C28H32ZnO9 (No. 5)
functional: rVV10
remark: doubtful: the cell isn't fully relaxed
E_f: -0.4 eV/atom

Ti3MnPd4 (P4/mmm)
functional: SG4
volume: 14 Å3/atom